| Formula | Symmetry | System | Method | Remark | Formation energy per atom [eV per atom] | observed |
|---|---|---|---|---|---|---|
| Be$_4$Si$_4$SbNAs$_6$ | P1 | - | MS-PBEl | - | -0.15 | - |
| Pt$_3$TaTeSe$_7$ | Pm | ultrathin sheet, 1 layer | PET-MAD-S 1.6 (machine-learned potential) | doubtful: it includes the strain energy of another functional's geometry | -0.52 | - |
| Hf$_2$NiGeSi | C2/m | - | r2SCAN | - | -0.84 | - |
| Bi$_2$S$_2$Te | R$\bar{3}$m | - | PBEsol+D3(BJ) | doubtful: it includes the strain energy of another functional's geometry | -0.35 | - |
| Sr$_3$Au$_6$Zn$_3$Al$_2$Ga | F222 | - | PBEsol | - | -0.56 | - |
| delta-LiAlO$_2$ | - | - | HSE06 | - | -2.84 | LiAlO2 (γ, P41212): formation enthalpy = -1188.7 kJ/mol (298.15 K, solution calorimetry) |
| Mg$_6$Pd$_8$SbAs | P2/m | - | r2SCAN | - | -0.66 | - |
| BaHAt | P4/nmm | - | mBEEF | doubtful: it includes the strain energy of another functional's geometry | -1.42 | - |
| CdPb3S4 | Pm-3m | - | HSE06 | doubtful: it includes the strain energy of another functional's geometry | -0.51 | - |
| W$_3$S$_4$Te$_2$ | Cm | - | SevenNet-0+D3(BJ) (machine-learned potential) | - | -0.70 | - |
| Mg$_2$Cd$_3$S$_4$Se | R3m | - | HSE06 | - | -1.08 | - |
| Ga$_8$Te$_3$Se$_5$ | P3m1 | - | HSE06+D3(BJ) | doubtful: it includes the strain energy of another functional's geometry | -0.53 | - |